DFT results

| Compound | Space group | System | Functional | Remark | Surface energy [J/m2] |
|---|---|---|---|---|---|
| rhombohedral AuPd | No. 166 | (112̄0) surface, 7.2 Å thick | PBE | - | 1.27 |
| tetragonal ordered Hf₀.₅Zr₀.₅O₂ | No. 88 | (110) surface, 3.6 Å thick | PBEsol | - | 0.99 |
| delafossite PdCoO2 | R-3m | (11-20) surface, 5.6 Å film | PBE | doubtful: it includes the strain energy of another functional's geometry | 1.52 |
| orthorhombic TiGeSi | No. 22 | (110) surface, 4.2 Å thick | PET-OMAD-S (machine-learned potential) | - | 1.97 |
| orthorhombic PdPtSi₂ | No. 31 | (100) surface, 7.1 Å thick | PET-OMat-S (machine-learned potential) | - | 1.31 |
| Be2Cd2HgTe5 | R3m | (11-20) surface, 8.6 Å film | LDA | - | 0.25 |
| orthorhombic In₂Ir | No. 70 | (010) surface, 10.0 Å thick | PBEsol | doubtful: it includes the strain energy of another functional's geometry | 1.23 |
| Sc2InN3 | Immm | (001) surface, 19.2 Å film | LDA | doubtful: it includes the strain energy of another functional's geometry | 2.98 |